With DFT (r2SCAN), we obtain for Ho2Ni2BeB6 [Cmmm, no. 65] a 300 K resistivity of 8-nm-wide square nanowires calculated with the r²SCAN functional of 48.3 μΩ-cm.

Calculations on LiRu3Al4 [P4/mmm, no. 123] with DFT (r2SCAN) yield a 300 K resistivity of 8-nm-wide square nanowires calculated with the r²SCAN functional of 18.6 μΩ-cm.

Calculations on Pt2GaAl2 [P-3m1] with DFT (r2SCAN) yield a 300 K resistivity of 8-nm-wide square nanowires calculated with the r²SCAN functional of 20.2 μΩ-cm.

With DFT (r2SCAN), we obtain for ZrSb [P6_3/mmc, no. 194] a 300 K resistivity of 8-nm-wide square nanowires calculated with the r²SCAN functional of 32.0 μΩ-cm.

With DFT (r2SCAN), we obtain for Au3Cd [Pm-3m] a 300 K resistivity of 8-nm-wide square nanowires calculated with the r²SCAN functional of 17.0 μΩ-cm.

With DFT (r2SCAN), we obtain for Ba2P [R-3m, no. 166] a 300 K resistivity of 8-nm-wide square nanowires calculated with the r²SCAN functional of 48.6 μΩ-cm.

Calculations on Ni4Be3Si3 [P-3m1, no. 164] with DFT (r2SCAN) yield a 300 K resistivity of 8-nm-wide square nanowires calculated with the r²SCAN functional of 17.0 μΩ-cm.

With DFT (r2SCAN), we obtain for Sc3BBi [Pm-3m, no. 221] a 300 K resistivity of 8-nm-wide square nanowires calculated with the r²SCAN functional of 66.7 μΩ-cm.

With DFT (r2SCAN), we obtain for Sc2GeS [I4_1/amd, no. 141] a 300 K resistivity of 8-nm-wide square nanowires calculated with the r²SCAN functional of 62.2 μΩ-cm.

Calculations on Zr2PTe2 [P-3m1, no. 164] with DFT (r2SCAN) yield a 300 K resistivity of 8-nm-wide square nanowires calculated with the r²SCAN functional of 50.5 μΩ-cm.

With DFT (r2SCAN), we obtain for TiVW4 [P4/mmm, no. 123] a 300 K resistivity of 8-nm-wide square nanowires calculated with the r²SCAN functional of 16.9 μΩ-cm.

Calculations on B1 HfN with DFT (r2SCAN) yield a 300 K resistivity of 8-nm-wide square nanowires calculated with the r²SCAN functional of 21.9 μΩ-cm.

Calculations on SrPd2Cd2 [I4/mmm] with DFT (r2SCAN) yield a 300 K resistivity of 8-nm-wide square nanowires calculated with the r²SCAN functional of 24.3 μΩ-cm.

With DFT (r2SCAN), we obtain for LiLaAu2P2 [P-3m1] a 300 K resistivity of 8-nm-wide square nanowires calculated with the r²SCAN functional of 157.7 μΩ-cm.

With DFT (r2SCAN), we obtain for SrAuSi [P-6m2] a 300 K resistivity of 8-nm-wide square nanowires calculated with the r²SCAN functional of 26.0 μΩ-cm.

Calculations on C15 LaPt2 with DFT (r2SCAN) yield a 300 K resistivity of 8-nm-wide square nanowires calculated with the r²SCAN functional of 50.5 μΩ-cm.

With DFT (r2SCAN), we obtain for LuPd2Si2 [I4/mmm, no. 139] a 300 K resistivity of 8-nm-wide square nanowires calculated with the r²SCAN functional of 16.6 μΩ-cm.

Calculations on ThB2C [Pmma, no. 51] with DFT (r2SCAN) yield a 300 K resistivity of 8-nm-wide square nanowires calculated with the r²SCAN functional of 28.9 μΩ-cm.

Calculations on AcPdSi3 [I4mm, no. 107] with DFT (r2SCAN) yield a 300 K resistivity of 8-nm-wide square nanowires calculated with the r²SCAN functional of 24.6 μΩ-cm.

With DFT (r2SCAN), we obtain for Ti2PbC MAX phase a 300 K resistivity of 8-nm-wide square nanowires calculated with the r²SCAN functional of 23.3 μΩ-cm.

Calculations on K2SrCu [R-3m, no. 166] with DFT (r2SCAN) yield a 300 K resistivity of 8-nm-wide square nanowires calculated with the r²SCAN functional of 25.3 μΩ-cm.

With DFT (r2SCAN), we obtain for HfBe5 [P6/mmm, no. 191] a 300 K resistivity of 8-nm-wide square nanowires calculated with the r²SCAN functional of 50.8 μΩ-cm.

With DFT (r2SCAN), we obtain for Sc2RuAg3 [P4/mmm] a 300 K resistivity of 8-nm-wide square nanowires calculated with the r²SCAN functional of 13.4 μΩ-cm.

Calculations on ScHfOs2 [Fm-3m, no. 225] with DFT (r2SCAN) yield a 300 K resistivity of 8-nm-wide square nanowires calculated with the r²SCAN functional of 15.0 μΩ-cm.

With DFT (r2SCAN), we obtain for Li2PtSn [F-43m] a 300 K resistivity of 8-nm-wide square nanowires calculated with the r²SCAN functional of 20.8 μΩ-cm.

With DFT (r2SCAN), we obtain for LiMgPdZn [F-43m, no. 216] a 300 K resistivity of 8-nm-wide square nanowires calculated with the r²SCAN functional of 18.2 μΩ-cm.

Calculations on Ti2TcPt [Fm-3m, no. 225] with DFT (r2SCAN) yield a 300 K resistivity of 8-nm-wide square nanowires calculated with the r²SCAN functional of 44.3 μΩ-cm.

With DFT (r2SCAN), we obtain for ordered Mg0.4Zn0.6Pd [Pmmm, no. 47] a 300 K resistivity of 8-nm-wide square nanowires calculated with the r²SCAN functional of 11.5 μΩ-cm.

Calculations on LiYSbAs [P4/nmm] with DFT (r2SCAN) yield a 300 K resistivity of 8-nm-wide square nanowires calculated with the r²SCAN functional of 56.0 μΩ-cm.

With DFT (r2SCAN), we obtain for Zr2InC MAX phase a 300 K resistivity of 8-nm-wide square nanowires calculated with the r²SCAN functional of 22.0 μΩ-cm.

With DFT (r2SCAN), we obtain for BaRhSn2Sb [I4mm] a 300 K resistivity of 8-nm-wide square nanowires calculated with the r²SCAN functional of 57.3 μΩ-cm.

Calculations on BaAu2 [P6/mmm, no. 191] with DFT (r2SCAN) yield a 300 K resistivity of 8-nm-wide square nanowires calculated with the r²SCAN functional of 33.7 μΩ-cm.